formula; system; functional; remark; quadrupole coupling C_Q of ¹⁷O [MHz]
a-InGaZnO4; "O atom (bonded to 2 In and 1 Ga; to 1 In and 2 Ga without the defect; 2.09 Å from the defect) at an O vacancy (charge +2; the missing O was bonded to 1 In and 2 Ga; nearest metals In at 2.1 Å, Ga at 2.6 Å, Ga at 2.7 Å, Ga at 2.8 Å and Zn at 3.0 Å)"; LAK on r²SCAN geometries; "such values missed their lab check; a learned potential made the glass; includes a lasting rearrangement of the glass"; 5.35